Computed values

- quartz-type GeO2, oxygen divacancy (VO–VO), charge state +1, total spin 1/2, approximate point group C1: r2SCAN on HSE06 geometries (remark: this charge is never the stable one) combined contribution of all germanium atoms to the net spin magnetisation 0.68 electrons, combined contribution of all oxygen atoms to the net spin magnetisation 0.32 electrons
- clean monoclinic ZrO2(-111) surface, etch step CF3I(g) → CF3 (on 1 O and 1 Zr) + I (on 2 Zr) (CF3I breaking its C-I bond), 1.33 nm² surface cell: transition-state theory on r2SCAN+rVV10 (remark: not checked against measurements) log₁₀ of the barrier-crossing rate (s⁻¹ per free site) from the gas phase at 25 °C and 1 Torr -19.1, log₁₀ of the barrier-crossing rate (s⁻¹ per free site) from the gas phase at 250 °C and 1 Torr -10.5, log₁₀ of the barrier-crossing rate (s⁻¹ per free site) from the gas phase at 600 °C and 1 Torr -5.7, log10 k (k in s⁻¹, reaction from the adsorbed state, 25 °C) -18.3, log10 k (k in s⁻¹, reaction from the adsorbed state, 250 °C) -5.1, log10 k (k in s⁻¹, reaction from the adsorbed state, 600 °C) 2.0
- a-Al2O3 with a surface OH coverage of 7.2 per nm², reaction C3H9OSi* + H* → C3H10OSi at a full inhibitor layer of hexamethyldisilazane (bound by SiMe3(NHSiMe3) + H* → SiC3H9* + SiC3H11N; 2.7 per nm²), 1.11 nm² supercell: r2SCAN+rVV10 (remark: one patch of a glass that a learned potential made; the slab has a lower form) dTS(H–O) of the bond formed in the reaction 1.15 Å, O–H separation at the saddle point for the bond that breaks 1.28 Å, O–Al separation at the saddle point for the bond that breaks 1.91 Å, lower bound on the saddle-point imaginary frequency 826 cm^-1, ZPVE contribution to the activation energy -0.12 eV
- beta-Si3N4, Zn at the Si position (ZnSi), net magnetization 1 μB (q = +1), 2 μB (q = 0): DFT-HSE06 (remark: the spin is unsure; a lower electronic state was found; such values missed their lab check) Franck–Condon relaxation energy in charge state 0 after a vertical transition from charge state +1 3.98 eV
- reaction HCl* + O* → OH* + Cl* on Si-terminated NbSi2(10-12): optB88-vdW//rev-vdW-DF2 (remark: the same calculation in rev-vdW-DF2 missed its lab check; the surface itself rearranges) Ea relative to separately adsorbed reactants 0.12 eV
- In–Sn pair (neutral atoms, isolated), spin treatment: unrestricted, state: lowest found: scalar-relativistic PBE0 (remark: unlike r2SCAN's) difference between the numbers of majority- and minority-spin electrons at 0.5 Å 3
- fluorinated wurtzite ZnO(10-10), with 11.9 F per nm², ligand transfer F* + Zn(CH3)2 → CH3* + ZnF(CH3), which hands CH3 to a top Zn atom (originally bonded to 4 F and 1 O), 1.34 nm² cell: r2SCAN+rVV10 (remark: other bonds change too; the surface is metastable, as it has a lower form) zero-point correction to the activation barrier (from an intermediate) 0.01 eV, zero-point contribution to the energy of the transition state above the separated reactants 0.03 eV, ZPVE correction to ΔE_rxn (separated products relative to separated reactants) 0.02 eV
- amorphous SiO2 surface at a coverage of 4.1 OH per nm², Al atom (in C4H10Al; bonded to 2 C, and to O of the surface) of reacted AlEt3 (split into C4H10Al (on O) and C2H5 (on Si)), coverage 0.69 × 10¹⁴ cm⁻²: r2SCAN+rVV10 (remark: one small patch, and a learned potential made the glass; the surface is metastable, as it has a lower form; other products may be lower) length of the shortest aluminum–carbon bond 1.95 Å, distance from Al to its farthest bonded C neighbor 1.96 Å, length of the Al-O bond to the substrate 1.73 Å, z − z(top heavy atom of the adsorbate-free surface) 0.4 Å
- InGaZnO4 (amorphous, quench rate = 270 K/ps), O atom (bonded to 2 In and 1 Ga; 3.87 Å from the defect) at an O vacancy holding one H (charge -1; as H on metal; the missing O was bonded to 2 In, 1 Ga and 1 Zn; nearest metals In at 1.9 Å, Ga at 1.9 Å, Zn at 2.0 Å, In at 2.7 Å and Ga at 3.6 Å): DFT-r2SCAN (remark: not checked against measurements; a learned potential made the glass; it may ionize in a larger cell; metals trap two of the electrons, and in HSE06 such forms are almost never as stable as charge +1; without the cell's charged background, about 0.2 eV higher per unit of positive charge; with the core hole its sign may differ) O 1s binding energy shift in the initial-state approximation, relative to the O mean in the pristine film -0.47 eV, O 1s binding energy shift without final-state effects, relative to the same atom in the absence of the defect -0.10 eV
- rutile TiO2 with 2 Ti replaced by Al and 1 oxygen vacancy in a supercell of 24 formula units, lowest arrangement found, stress-free, space group Amm2, the ideal rutile cell's axes a ≤ b, single domain at 0 K and fixed strain: r2SCAN+rVV10 with PBEsol's Born charges and ε∞ (remark: this method missed its lab check; functionals disagree on whether it's polar; the cell is polar, so this may be a frozen ferroelectric's response; undoped rutile TiO2 comes out much too soft) secant permittivity along c between ±1 MV/cm 212, induced dipole moment per unit volume along c in a 1 MV/cm field 18.70 μC/cm2, energy stored per unit volume in a 1 MV/cm field parallel to c 7.33 J/cm³
- aqueous cleavage of the Ge-Ge bond of Ge(OGeH3)3-GeH3 (a cluster model of germanium under its native oxide) by water, pure water, 3 explicit water molecules added, via the associative pathway: ωB97M-V/C-PCM//B3LYP-D4 (remark: this method missed its lab check; ωB97M-V's barriers for Ge and SiGe are far above those from measured etch rates) ΔG‡ at 25 °C (maximum rise in G from the reactants or any prior minimum) 167.6 kJ mol⁻¹, lg(k/s⁻¹) per bond from Eyring theory in pure H2O at 25 °C -16.6
- a-Ta2O5 with a surface OH coverage of 4.7 per nm², reaction O-H* + MoO2(acac)2 → O-MoO(OH)(acac)2* (MoO2(acac)2 = bis(acetylacetonato)dioxomolybdenum), cell footprint 1.27 nm², gas pressure set to 10 Pa: transition-state theory on rev-vdW-DF2//r2SCAN+rVV10 (remark: this method missed its lab check on sticking probabilities; one patch of a glass that a learned potential made; the slab has a lower form; with estimated vibrations) lg(k/s⁻¹) for the reaction starting from the adsorbed state, 250 °C 4.3